Computed values

Al2PAs [R3m], +4.5% biaxial strain in the (0001) plane, other dimensions held by RPBE => energy relative to the unstrained cell 45.62 meV/atom, mean in-plane stress, positive in tension 6.495 GPa
SnGe4Si [C2], applied [100]–[010] shear of +5.4% by PBEsol => energy relative to the unstrained cell 12.48 meV/atom, shear stress 3.412 GPa
Sr2RuTaO6 [P4/mmm], +1.5% uniaxial strain along [110] by SevenNet-l3i5 (machine-learned potential) => energy relative to the unstrained cell 1.639 meV/atom, uniaxial stress, positive in tension 2.690 GPa
In3GaAl2N6 [P3m1], (10-10) in-plane biaxial strain of +1.5% by r2SCAN => energy relative to the unstrained cell 5.407 meV/atom, mean in-plane stress, positive in tension 4.569 GPa
TiMoGe2 [P-6m2], +1.6% biaxial strain in the (0001) plane by SevenNet-l3i5 (machine-learned potential) => energy relative to the unstrained cell 3.339 meV/atom, mean in-plane stress, positive in tension 1.934 GPa
Ba4PbTi5O15 [P4/mmm], +2.25% biaxial strain in the (001) plane by PET-MAD-S 1.6 (machine-learned potential) => energy relative to the unstrained cell 12.30 meV/atom, mean in-plane stress, positive in tension 6.667 GPa
SrSnHfZrO6 [R3m], (0001) in-plane biaxial strain of -1% by CHGNet 0.3.0 (machine-learned potential) => energy relative to the unstrained cell 1.402 meV/atom, mean in-plane stress, positive in tension -1.528 GPa
PbSnSeTe [P4/mmm], uniaxial ε_[110] = +2%, ε⊥ = 0 by LDA => energy relative to the unstrained cell 4.650 meV/atom, uniaxial stress, positive in tension 2.569 GPa
GaP [R-3m], (0001) in-plane biaxial strain of +1.2% by r2SCAN => energy relative to the unstrained cell 3.091 meV/atom, mean in-plane stress, positive in tension 2.169 GPa
gamma-Si3N4, applied [001]–[110] shear of +5.4% by GFN1-xTB (tight binding) => energy relative to the unstrained cell 16.86 meV/atom, shear stress 11.08 GPa
AuO2F6 [P-1], +4.5% biaxial strain in the (001) plane, other dimensions held by r²SCAN+D3(BJ) => energy relative to the unstrained cell 3.858 meV/atom, mean in-plane stress, positive in tension 1.748 GPa
GaAlP2 [Cm], (010) in-plane biaxial strain of +2% by GFN1-xTB (tight binding) => energy relative to the unstrained cell 7.601 meV/atom, mean in-plane stress, positive in tension 2.729 GPa
GaAl2B3N6 [Cm], uniaxial strain ε = +1.5% along [010] by vdW-DF-C09 => energy relative to the unstrained cell 3.653 meV/atom, uniaxial stress, positive in tension 8.572 GPa
AlSb [F-43m], (001) plane strained biaxially by +3%, remaining dimensions unchanged by PET-MAD-S 1.6 (machine-learned potential) => energy relative to the unstrained cell 18.20 meV/atom, mean in-plane stress, positive in tension 3.105 GPa
HgBr2 [P42/nmc], -3% biaxial strain in the (001) plane, other dimensions held by rev-vdW-DF2 => energy relative to the unstrained cell 8.151 meV/atom, mean in-plane stress, positive in tension -1.315 GPa
shandite-type Ni3Sn2S2, (11-20) plane strained biaxially by +3%, remaining dimensions unchanged by PET-MAD-S 1.6 (machine-learned potential) => energy relative to the unstrained cell 14.49 meV/atom, mean in-plane stress, positive in tension 4.371 GPa
Ag2TaNbO6 [R3], (11-20) in-plane biaxial strain of +2.4% by CHGNet 0.3.0 (machine-learned potential) => energy relative to the unstrained cell 6.594 meV/atom, mean in-plane stress, positive in tension 3.286 GPa
Al3InP4 [P-43m], +1% biaxial strain in the (001) plane by SevenNet-l3i5 (machine-learned potential) => energy relative to the unstrained cell 1.440 meV/atom, mean in-plane stress, positive in tension 1.037 GPa
Fe6SnGe2Si3 [P3m1], uniaxial strain ε = +2.4% along [0001] by SevenNet-0 (machine-learned potential) => energy relative to the unstrained cell 3.658 meV/atom, uniaxial stress, positive in tension 3.689 GPa
NbTi3Si2Ge2 [Pm], (001) in-plane biaxial strain of -1.5% by PET-MAD-S 1.6 (machine-learned potential) => energy relative to the unstrained cell 4.282 meV/atom, mean in-plane stress, positive in tension -3.089 GPa
Ba2LaNbO6 [C2/m], uniaxial strain ε = +3% along [001] by vdW-DF-cx => energy relative to the unstrained cell 7.208 meV/atom, uniaxial stress, positive in tension 4.870 GPa
LaLuSi2O7 [C2], applied [100]–[010] shear of +4.5% by PET-OMAD-S+D3(BJ) (machine-learned potential) => energy relative to the unstrained cell 3.298 meV/atom, shear stress 1.744 GPa
WMoSe4 [P-6m2], uniaxial strain ε = -2.25% along [0001] by LDA => energy relative to the unstrained cell 2.236 meV/atom, uniaxial stress, positive in tension -1.514 GPa
MgZn3O4 [P3m1], -1.2% biaxial strain in the (11-20) plane by rigid-ion Morse (force field) => energy relative to the unstrained cell 1.412 meV/atom, mean in-plane stress, positive in tension -1.540 GPa